DFT results

According to r2SCAN on HSE06 geometries, the Sr-Zr pair (Sr_Hf–Zr_Hf) in baddeleyite-type HfO2 (charge -1, spin 1/2, about C1 symmetry, nucleus: Hf with 7 O at 1.97 to 2.28 Å, 2.1 Å from the atom with the most spin) has a spin density integrated over the atom's Voronoi cell of -0.011 electrons.
At the r2SCAN on HSE06 geometries level, the Cl-F pair (Cl_C–F_i) in 4H-SiC (4H polytype, charge +1, spin 1/2, on the hexagonal site of C, about C1 symmetry, nucleus: Si with 3 C at 1.83 to 1.84 Å, 1 Cl at 2.55 Å and 1 Si at 2.63 Å, with the most spin) shows a spin density integrated over the atom's Voronoi cell of 0.311 electrons.
According to PBEsol on HSE06 geometries, Rh on Hf's site in HfZrO4 (Pc) (polar orthorhombic phase, Hf and Zr in alternate (001) planes, charge 0, spin 1/2, about C1 symmetry, nucleus: Zr with 7 O at 2.06 to 2.29 Å, 3.62 Å from the atom with the most spin) has a spin density integrated over the atom's Voronoi cell of 0.009 electrons.
According to PBEsol on HSE06 geometries, the F-Hf pair (F_O–Hf_Zr) in baddeleyite (ZrO2) (charge 0, spin 1/2, on the O site with 3 Zr at a mean 2.09 Å, about C1 symmetry, nucleus: Zr with 7 O at 2.04 to 2.28 Å, 3.37 Å from the atom with the most spin) has a spin density integrated over the atom's Voronoi cell of 0.055 electrons.
At the r2SCAN on HSE06 geometries level, the N-Zr pair (N_O–Zr_La) in hexagonal La2O3 (charge +1, spin 1/2, on the O site with 6 La at a mean 2.73 Å, about C1 symmetry, nucleus: La with 6 O at 2.36 to 2.76 Å and 1 N at 2.81 Å, 2.81 Å from the atom with the most spin) (remark: this charge is never the stable one) shows a spin density integrated over the atom's Voronoi cell of 0.014 electrons.
According to r2SCAN on HSE06 geometries, the Mg-Cu pair (Mg_Al–Cu_i) in alpha-Al2O3 (R-3c) (charge +1, spin 1/2, about C1 symmetry, nucleus: Cu with 6 O at 1.94 to 2.09 Å, 1 Mg at 2.20 Å and 1 Al at 2.26 Å, part of the defect and with the most spin) has a spin density integrated over the atom's Voronoi cell of 0.632 electrons.
According to PBEsol on HSE06 geometries, the Zn-Na pair (Zn_Si–Na_i) in diamond cubic Si (Fd-3m) (charge 0, spin 1/2, about Cs symmetry, nucleus: Si with 4 Si at 2.35 to 2.36 Å, 6.05 Å from the atom with the most spin) (remark: probably depends on the cell's size) has a spin density integrated over the atom's Voronoi cell of 0.022 electrons.
At the DD-PBE0 on HSE06 geometries level, the Ca-N pair (Ca_Y–N_O) in cubic Y2O3 (Ia-3) (charge -1, spin 1/2, on the Y site with 6 O at a mean 2.28 Å, about C1 symmetry, nucleus: Y with 1 N at 2.27 Å and 5 O at 2.27 to 2.33 Å, 2.27 Å from the atom with the most spin) shows a spin density integrated over the atom's Voronoi cell of -0.005 electrons.
According to HSE, a substitutional Mn impurity at the Ga site (Mn_Ga) in zinc-blende GaP (F-43m) (charge 0, spin 2, about C3v symmetry, nucleus: Mn with 4 P at 2.40 to 2.42 Å, part of the defect and with the most spin) has a spin density integrated over the atom's Voronoi cell of 4.439 electrons, a Ns↑ − Ns↓ in the atom's PAW sphere of 0.038 electrons, a l = 1 component of the spin population in the atom's PAW sphere of 0.053 electrons and a d-projected spin magnetization within the atom's PAW sphere of 4.089 electrons.
At the HSE level, Pt in an interstitial position (Pt_i) in hexagonal GaN (charge +3, spin 1/2, about C1 symmetry, nucleus: Pt with 6 N at 2.05 to 2.40 Å and 4 Ga at 2.40 to 2.71 Å, part of the defect and with the most spin) (remark: this charge is never the stable one) shows a spin density integrated over the atom's Voronoi cell of 0.470 electrons, a Ns↑ − Ns↓ in the atom's PAW sphere of 0.009 electrons and a d-projected spin magnetization within the atom's PAW sphere of 0.460 electrons.
At the DD-PBE0 on HSE06 geometries level, a substitutional Mn impurity at the Al site (Mn_Al) in 2H-AlN (charge -1, spin 5/2, about C3v symmetry, nucleus: Mn with 4 N at 2.06 to 2.08 Å, part of the defect and with the most spin) shows a spin density integrated over the atom's Voronoi cell of 4.519 electrons.
According to DD-PBE0 on HSE06 geometries, the N-P pair (N_O–P_Si) in zircon-type HfSiO4 (charge +1, spin 1/2, about Cs symmetry, nucleus: Hf with 7 O at 2.07 to 2.29 Å and 1 N at 2.24 Å, 2.24 Å from the atom with the most spin) has a spin density integrated over the atom's Voronoi cell of -0.005 electrons.